Calculated properties

Compound; Symmetry; Case; observed; Method; Remark; Result
V5PtC2; Immm, No. 71; -; -; BEEF-vdW; -; average DOS within approximately ±0.2 eV of the Fermi level 1.008 states/eV per atom
TaRhCo2; P4/mmm, No. 123; -1% biaxial strain parallel to (100); -; revTPSS; -; "average DOS within approximately ±0.2 eV of the Fermi level 0.732 states/eV per atom; average electron speed at the Fermi level 3.302 10⁵ m/s"
InGa4P2As3; Imm2, No. 44; -; -; r²SCAN; -; volume per atom 22.8 Å^3/atom
SrIn4Ge3; P4/mmm, No. 123; -; -; LDA; -; average DOS within approximately ±0.2 eV of the Fermi level 0.464 states/eV per atom
SrY2H8; P4/mmm, No. 123; -; -; SevenNet-l3i5 (machine-learned potential); without LO-TO splitting; ω_max(Γ) 1450 cm^-1
ordered In0.4Ga0.6As; Imm2, No. 44; -; -; r²SCAN; -; electron band mass 0.03 m_e
RhNiAgIn3; Amm2, No. 38; -; -; BEEF-vdW; -; heat of formation -0.11 eV atom⁻¹
HfTiCr4; Pmma; -4.5% uniaxial strain along [100]; -; HSE06; -; "average DOS within approximately ±0.4 eV of the Fermi level 0.445 states/eV per atom; strain energy 18.28 meV/atom; applied uniaxial stress (σ > 0 for tension) -8.841 GPa"
NbZr2Ru4Ge2Si2; Immm, No. 71; -; -; PET-OMAD-S (machine-learned potential); -; volume per atom 15.5 Å^3/atom
MnCo2; Fd-3m; -; -; PBEsol; -; compression modulus 181 GPa
Hf3Pt2NiAl3; P-62m, No. 189; uniaxial strain ∥ [0001]: +2.4%, transverse dimensions constant; -; MS2; -; average DOS within approximately ±0.2 eV of the Fermi level 0.380 states/eV per atom
RePd5Pb; P4/mmm, No. 123; -; -; PET-OMat-S (machine-learned potential); -; volume per atom 17.7 Å^3/atom
ordered Mg0.25Hg0.75Se; C2/m, No. 12; -; -; r²SCAN; -; volume per atom 24.6 Å^3/atom
ZnAl2SnN4; I-42m, No. 121; -; -; DD-r²SCANH; -; calculated band-gap energy 3.29 eV
CoPt; P-3m1; -; CoPt (CuAu type, P4/mmm): saturation moment per atom = 1 μB (0 K, ordered state); MS0; -; magnetization M 1.11 μ_B/atom
Ag2Ni5; I4/mmm; -; -; HSE06; doubtful: the cell isn't fully relaxed; calculated band-gap energy 0.00 eV
BaLiBi; P63/mmc; +1.8% shear strain between [0001] and [1-100]; -; GLLB-SC; -; hole effective mass mh* harmonically averaged over directions 0.201 m_e
Cd2MgSe2Te; P3m1; -; -; PBEsol; -; "threshold energy for strong absorption (10 per micrometer) 2.437 eV; reflectance (589 nm) 24.36 %; index of refraction at 589 nm 2.901; absorption index k at 589 nm 0.350; index of refraction at 193 nm 1.988; absorption index k at 193 nm 1.987"
Mn3Pt2Pd5; P4/mmm, No. 123; -; -; PBEsol; -; calculated band-gap energy 0.00 eV
CrGa2; P6/mmm; -; -; OFR2; -; volume per atom 14.8 Å^3/atom
ZrCuAl; Imma, No. 74; -1.5% [010] uniaxial strain; -; LDA; -; average DOS within approximately ±0.2 eV of the Fermi level 1.159 states/eV per atom
MgZnSi2P4O16; C2/m; -; -; PBEsol; -; electron band mass 0.48 m_e
Li6Ba4TaNbN8; C2; -; -; rev-vdW-DF2; doubtful: it includes the strain energy of another functional's geometry; heat of formation -0.99 eV atom⁻¹
NbNiSi3; Cmmm; -1.6% uniaxial strain along [001]; -; r²SCAN; -; "lattice constant a 3.841 angstrom; unit-cell edge length b 20.30 angstrom; c lattice constant 3.624 angstrom; density 5.545 g/cm3; average nearest-neighbour interatomic distance 2.274 angstrom; shortest center-to-vertex distance in the Nb coordination polyhedron 2.698 angstrom"
Pb2CdZnSe4; Pm; at 2 GPa; -; HSE06; -; calculated band-gap energy 1.57 eV
CaNiCl4; I4/mcm, No. 140; -; -; r²SCAN; -; volume per atom 22.2 Å^3/atom
RbYIn2Br6; R3, No. 146; +1.6% biaxial strain parallel to (10-10); -; HSE06; -; calculated band-gap energy 4.10 eV
Hg2ZnSe2Te; I-4m2, No. 119; -; -; LDA; -; heat of formation -0.32 eV atom⁻¹
wurtzite-stannite copper cadmium germanium sulfide; Pmn2_1, No. 31; -0.8% [001] uniaxial strain; -; PET-OMAD-S (machine-learned potential); -; "strain energy 0.451 meV/atom; applied uniaxial stress (σ > 0 for tension) -0.921 GPa"
WRu2Zn; Fm-3m, No. 225; -; -; vdW-DF3-opt1; -; heat of formation -0.12 eV atom⁻¹
Mg5TeSe4; Immm; -; -; GW (G0W0@r²SCAN); -; calculated minimum direct band gap 2.092 eV
K2AlInSb2; Cm; -; -; HSE06; -; heat of formation -0.42 eV atom⁻¹